{"formula": "ZrTeS2", "sg": "P21/m, no. 11", "xc": "r²SCAN+rVV10", "elastic constant (C11) [GPa]": 120, "elastic constant (C12) [GPa]": 26.4, "elastic constant (C13) [GPa]": 9.4, "elastic constant (C22) [GPa]": 137, "elastic constant (C23) [GPa]": 15.9, "elastic constant (C33) [GPa]": 48.3}
{"formula": "CaAgSn2S4", "sg": "P2/m, no. 10", "xc": "r2SCAN meta-GGA", "elastic constant (C44) [GPa]": 36.2, "elastic constant (C55) [GPa]": 31.5, "elastic constant (C66) [GPa]": 26.7, "elastic constant (C15) [GPa]": -7.1, "elastic constant (C25) [GPa]": 9.1, "elastic constant (C35) [GPa]": -0.6}
{"formula": "RhGeSe4", "sg": "C2/m, no. 12", "xc": "r²SCAN+rVV10", "elastic constant (C11) [GPa]": 69.1, "elastic constant (C12) [GPa]": 45.5, "elastic constant (C13) [GPa]": 46.1, "elastic constant (C22) [GPa]": 133, "elastic constant (C23) [GPa]": 44.2, "elastic constant (C33) [GPa]": 132}
{"formula": "ScZr4", "sg": "Imma, no. 74", "xc": "r2SCAN meta-GGA", "elastic constant (C11) [GPa]": 147, "elastic constant (C12) [GPa]": 40.3, "elastic constant (C13) [GPa]": 69.3, "elastic constant (C22) [GPa]": 180, "elastic constant (C23) [GPa]": 32.0, "elastic constant (C33) [GPa]": 159}
{"formula": "La4PTe2S", "sg": "P2/m, no. 10", "xc": "r²SCAN+rVV10", "elastic constant (C11) [GPa]": 117, "elastic constant (C12) [GPa]": 35.3, "elastic constant (C13) [GPa]": 53.4, "elastic constant (C22) [GPa]": 118, "elastic constant (C23) [GPa]": 53.9, "elastic constant (C33) [GPa]": 105}
{"formula": "C6H4N2O7U", "sg": "C2, no. 5", "xc": "r²SCAN+rVV10", "elastic constant (C46) [GPa]": -4.0}
{"formula": "Ca2Ga", "sg": "Pnma, no. 62", "xc": "r2SCAN meta-GGA", "elastic constant (C11) [GPa]": 42.4, "elastic constant (C12) [GPa]": 23.9, "elastic constant (C13) [GPa]": 14.1, "elastic constant (C22) [GPa]": 55.0, "elastic constant (C23) [GPa]": 25.1, "elastic constant (C33) [GPa]": 64.3}
{"formula": "Au2AlBi", "sg": "R-3m", "xc": "r2SCAN meta-GGA", "elastic constant (C11) [GPa]": 144, "elastic constant (C12) [GPa]": 71.7, "elastic constant (C13) [GPa]": 79.2, "elastic constant (C33) [GPa]": 102, "elastic constant (C44) [GPa]": 33.2, "elastic constant (C14) [GPa]": 16.0}
{"formula": "Ba3Mg2Au4Zn2", "sg": "P-3m1", "xc": "r2SCAN meta-GGA", "elastic constant (C11) [GPa]": 58.8, "elastic constant (C12) [GPa]": 49.1, "elastic constant (C13) [GPa]": 30.6, "elastic constant (C33) [GPa]": 51.8, "elastic constant (C44) [GPa]": 11.4, "elastic constant (C14) [GPa]": 0.2}
{"formula": "Ba4Bi3FeO12", "sg": "Im-3m, no. 229", "xc": "r²SCAN+U", "elastic constant (C11) [GPa]": 232, "elastic constant (C12) [GPa]": 78.1, "elastic constant (C44) [GPa]": 70.4}
{"formula": "Ba2PtIn", "sg": "Cm, no. 8", "xc": "r²SCAN+rVV10", "elastic constant (C46) [GPa]": 1.5}
{"formula": "Pt6AuAl", "sg": "P4/mmm, no. 123", "xc": "r2SCAN meta-GGA", "elastic constant (C11) [GPa]": 289, "elastic constant (C12) [GPa]": 233, "elastic constant (C13) [GPa]": 205, "elastic constant (C33) [GPa]": 308, "elastic constant (C44) [GPa]": 63.0, "elastic constant (C66) [GPa]": 97.9}
{"formula": "NaY3SiS7", "sg": "P63, no. 173", "xc": "r2SCAN meta-GGA", "elastic constant (C11) [GPa]": 120, "elastic constant (C12) [GPa]": 38.1, "elastic constant (C13) [GPa]": 55.4, "elastic constant (C33) [GPa]": 78.3, "elastic constant (C44) [GPa]": 45.5}
{"formula": "SnSb11", "sg": "P3m1, no. 156", "xc": "r²SCAN+rVV10", "elastic constant (C11) [GPa]": 90.9, "elastic constant (C12) [GPa]": 32.8, "elastic constant (C13) [GPa]": 23.0, "elastic constant (C33) [GPa]": 39.2, "elastic constant (C44) [GPa]": 22.8, "elastic constant (C14) [GPa]": -9.4}
{"formula": "NaMg2(SO3)2(OH)·H2O", "sg": "P-1, no. 2", "xc": "r²SCAN+rVV10", "elastic constant (C24) [GPa]": -8.8, "elastic constant (C25) [GPa]": -2.3, "elastic constant (C26) [GPa]": 0.5, "elastic constant (C34) [GPa]": -17.7, "elastic constant (C35) [GPa]": 1.7, "elastic constant (C36) [GPa]": 3.9}
{"formula": "CuAl2Cl8", "sg": "P21/c, no. 14", "xc": "r²SCAN+rVV10", "elastic constant (C44) [GPa]": 8.1, "elastic constant (C55) [GPa]": 6.6, "elastic constant (C66) [GPa]": 4.3, "elastic constant (C15) [GPa]": 1.0, "elastic constant (C25) [GPa]": 0.6, "elastic constant (C35) [GPa]": 2.6}
{"formula": "BaSb2S4", "sg": "Cmcm, no. 63", "xc": "r²SCAN+rVV10", "elastic constant (C44) [GPa]": 19.9, "elastic constant (C55) [GPa]": 27.3, "elastic constant (C66) [GPa]": 48.7}
{"formula": "K3Ce(PO4)2", "sg": "P21/m", "xc": "r²SCAN+U", "elastic constant (C46) [GPa]": -0.7}
{"formula": "BaMgCrF7", "sg": "P21/c, no. 14", "xc": "r²SCAN+U", "elastic constant (C44) [GPa]": 36.2, "elastic constant (C55) [GPa]": 36.1, "elastic constant (C66) [GPa]": 42.0, "elastic constant (C15) [GPa]": 8.4, "elastic constant (C25) [GPa]": -5.6, "elastic constant (C35) [GPa]": 7.2}
{"formula": "Sc2Ni6Ga", "sg": "C2/m, no. 12", "xc": "r2SCAN meta-GGA", "elastic constant (C11) [GPa]": 244, "elastic constant (C12) [GPa]": 118, "elastic constant (C13) [GPa]": 98.6, "elastic constant (C22) [GPa]": 236, "elastic constant (C23) [GPa]": 138, "elastic constant (C33) [GPa]": 216}
{"formula": "Ta4NiB", "sg": "P4/mcc, no. 124", "xc": "r2SCAN meta-GGA", "elastic constant (C11) [GPa]": 407, "elastic constant (C12) [GPa]": 175, "elastic constant (C13) [GPa]": 148, "elastic constant (C33) [GPa]": 435, "elastic constant (C44) [GPa]": 150, "elastic constant (C66) [GPa]": 141}
{"formula": "Sr2CuAg2", "sg": "C2/m, no. 12", "xc": "r2SCAN meta-GGA", "elastic constant (C46) [GPa]": 0.3}
{"formula": "SmRhZn", "sg": "Pnma, no. 62", "xc": "r2SCAN meta-GGA", "elastic constant (C11) [GPa]": 144, "elastic constant (C12) [GPa]": 86.3, "elastic constant (C13) [GPa]": 69.4, "elastic constant (C22) [GPa]": 130, "elastic constant (C23) [GPa]": 100, "elastic constant (C33) [GPa]": 154}
{"formula": "Fe2Pd3Pt", "sg": "Cmcm, no. 63", "xc": "r2SCAN meta-GGA", "remark": "elastically unstable", "elastic constant (C11) [GPa]": 229, "elastic constant (C12) [GPa]": 182, "elastic constant (C13) [GPa]": 126, "elastic constant (C22) [GPa]": 305, "elastic constant (C23) [GPa]": 128, "elastic constant (C33) [GPa]": 302}
{"formula": "HfTi2C", "sg": "Cmmm, no. 65", "xc": "r2SCAN meta-GGA", "elastic constant (C11) [GPa]": 301, "elastic constant (C12) [GPa]": 99.7, "elastic constant (C13) [GPa]": 67.5, "elastic constant (C22) [GPa]": 238, "elastic constant (C23) [GPa]": 44.3, "elastic constant (C33) [GPa]": 306}
{"formula": "LaFe2Ga8", "sg": "Pbam, no. 55", "xc": "r2SCAN meta-GGA", "elastic constant (C44) [GPa]": 63.3, "elastic constant (C55) [GPa]": 62.5, "elastic constant (C66) [GPa]": 58.9}
{"formula": "Mg5Zr3", "sg": "P4/mmm, no. 123", "xc": "r2SCAN meta-GGA", "elastic constant (C11) [GPa]": 114, "elastic constant (C12) [GPa]": 17.8, "elastic constant (C13) [GPa]": 44.0, "elastic constant (C33) [GPa]": 67.5, "elastic constant (C44) [GPa]": 54.8, "elastic constant (C66) [GPa]": 21.2}
{"formula": "MnZr2TiS6", "sg": "R3, no. 146", "xc": "r2SCAN meta-GGA", "elastic constant (C15) [GPa]": 3.2}
{"formula": "Mg3Ti2O7", "sg": "Cmc21", "xc": "r2SCAN meta-GGA", "elastic constant (C44) [GPa]": 60.8, "elastic constant (C55) [GPa]": 83.1, "elastic constant (C66) [GPa]": 107}
{"formula": "Y3Ni2Ga4", "sg": "C2/m", "xc": "r2SCAN meta-GGA", "elastic constant (C44) [GPa]": 61.6, "elastic constant (C55) [GPa]": 42.3, "elastic constant (C66) [GPa]": 50.6, "elastic constant (C15) [GPa]": -17.0, "elastic constant (C25) [GPa]": -8.6, "elastic constant (C35) [GPa]": -18.2}
{"formula": "Fe3NiSi", "sg": "P213", "xc": "r2SCAN meta-GGA", "elastic constant (C11) [GPa]": 293, "elastic constant (C12) [GPa]": 132, "elastic constant (C44) [GPa]": 86.1}
{"formula": "Zn3Ga2Al2", "sg": "P-1, no. 2", "xc": "r2SCAN meta-GGA", "elastic constant (C45) [GPa]": 18.2, "elastic constant (C46) [GPa]": 0.6, "elastic constant (C56) [GPa]": 0.2}